DFT results

According to r²SCAN, wurtzite indium antimonide (-1.5% [1$\bar{1}$00] uniaxial strain) has a lowest ω$_{opt}$(Γ) (< 0 if imaginary) of 31.12 1/cm.

According to GGA-PBE, Al$_3$P$_2$Sb in P3m1 (with the lattice vectors of Ga$_3$P$_2$Sb) has a lowest ω$_{opt}$(Γ) (< 0 if imaginary) of 62.70 1/cm.

According to CHGNet 0.3.0 (machine-learned potential), SnWO5 in I4mm has a lowest ω$_{opt}$(Γ) (< 0 if imaginary) of -89.98 1/cm.

According to SevenNet-0 (machine-learned potential), rutile tin dioxide in P4$_2$/mnm (+1.5% [001] uniaxial strain) has a lowest ω$_{opt}$(Γ) (< 0 if imaginary) of 113.4 1/cm.

According to PBE+D3(BJ), wurtzite gallium arsenide in P6$_3$mc has a lowest ω$_{opt}$(Γ) (< 0 if imaginary) of 52.00 1/cm.

At the r²SCAN level, SnSi$_5$ in P3m1 shows a lowest ω$_{opt}$(Γ) (< 0 if imaginary) of 73.99 1/cm.

At the GGA-PBE level, Be$_3$ZnO$_4$ in Amm2 shows a lowest ω$_{opt}$(Γ) (< 0 if imaginary) of 109.7 1/cm and a mean high-frequency relative permittivity of 3.331.

According to GGA-PBE, SnS2 in Fd-3m (+1% biaxial strain in the (001) plane) has a lowest ω$_{opt}$(Γ) (< 0 if imaginary) of 59.42 1/cm.